## gallium mononitride, aluminum-on-gallium substitution paired with a lithium-on-gallium substitution, total magnetization (μB): 1 for q = -1, 0 for q = -2
r2SCAN + one-dimensional multiphonon theory with HSE06 coupling results
remark: such values missed their lab check badly, and real capture can be far faster
direct multiphonon capture cross-section at 300 K (electron capture at charge -1): 2e-22 cm²

## A-lanthanum sesquioxide, vanadium-on-lanthanum substitution, total magnetization (μB): 1 for q = +3, 0 for q = +2
r2SCAN + one-dimensional multiphonon theory with HSE06 coupling results
remark: one charge would lose its carrier to a band; the host also self-traps holes; from an extrapolated curve; such values missed their lab check badly, and real capture can be far faster
direct multiphonon capture cross-section at 300 K (hole capture at charge +2): 2e-23 cm²

## bixbyite In2O3 (space group Ia-3), Ag on In's site, on the In site with 6 O neighbours at a mean 2.18 Å, net spin 1 μB at charge +1 and 0 μB at charge 0, in a metastable form at charge 0
HSE06 + one-dimensional multiphonon theory results
remark: a lower electronic state was found; other routes probably dominate; such values missed their lab check badly, and real capture can be far faster
direct multiphonon capture cross-section at 300 K (electron capture at charge +1): 3.2e-16 cm²
direct multiphonon capture cross-section at 150 K (electron capture at charge +1): 3.1e-16 cm²
direct multiphonon capture cross-section at 450 K (electron capture at charge +1): 3.6e-16 cm²
direct multiphonon capture coefficient at 300 K (electron capture at charge +1): 7.9e-09 cm³/s
activation energy of the capture cross-section near 300 K (electron capture at charge +1): 0.01 eV

## β-Ga2O3 (space group C2/m), P on O's site, on the O site with 4 Ga neighbours at a mean 2.01 Å, net spin 1 μB at charge +4 and 0 μB at charge +3
DD-r2SCAN + one-dimensional multiphonon theory with HSE06 coupling results
remark: it has rearranged away from the named sites; one charge is never the lowest (negative U); the same atoms are lower as another defect; an unsure charge correction; one vibration describes it poorly; other routes probably dominate; such values missed their lab check badly, and real capture can be far faster
direct multiphonon capture cross-section at 300 K (electron capture at charge +4): 1.1e-20 cm²